DFT results

Al8MoTi3 (Imm2, No. 44) was studied in r2SCAN, where its density of states N(E) averaged over approximately EF ± 0.4 eV equals 0.515 states/eV per atom.

Ni2PtFe (P3m1, No. 156) was studied in MACE-MPA-0 (machine-learned potential), where its Hill shear modulus equals 72.40 GPa, its Hill-averaged Young's modulus equals 193.2 GPa, its C11 equals 310.3 GPa, its C12 equals 166.2 GPa, its C13 equals 118.7 GPa and its C33 equals 324.8 GPa.